Simulation summary

[r2SCAN] Pb2ZrTiO6 (R3m), substitutional zinc on the lead site, substitutional site 3a, coordination number 9 with O ligands, mean bond length at the site 2.77 Å (remark: this charge state isn't settled): nearest-neighbor Zn-O distance (charge state -2) = 2.85 Å, magnitude of the Zn displacement from its lattice site for defect charge -2 = 0.27 Å
[HSE06] ferroelectric LiNbO3 (R3c), substitutional zinc on the lithium site: nearest-neighbor Zn-O distance (charge state +1) = 2.02 Å, magnitude of the Zn displacement from its lattice site for defect charge +1 = 0.04 Å, nearest-neighbor Zn-O distance (charge state 0) = 2.02 Å, magnitude of the Zn displacement from its lattice site for defect charge 0 = 0.04 Å
[DD-RSH-CAM] HfZrO4 (Cmmm), Zn on Hf's site (remark: this charge state isn't settled): nearest-neighbor Zn-O distance (charge state +1) = 1.91 Å, magnitude of the Zn displacement from its lattice site for defect charge +1 = 0.56 Å, nearest-neighbor Zn-O distance (charge state -1) = 2.08 Å, magnitude of the Zn displacement from its lattice site for defect charge -1 = 0.14 Å, nearest-neighbor Zn-O distance (charge state -2) = 2.13 Å, magnitude of the Zn displacement from its lattice site for defect charge -2 = 0.01 Å
[HSE06] paratellurite (TeO2), substitutional zinc on the tellurium site: nearest-neighbor Zn-O distance (charge state 0) = 1.96 Å, magnitude of the Zn displacement from its lattice site for defect charge 0 = 0.35 Å, nearest-neighbor Zn-O distance (charge state -2) = 1.91 Å, magnitude of the Zn displacement from its lattice site for defect charge -2 = 0.44 Å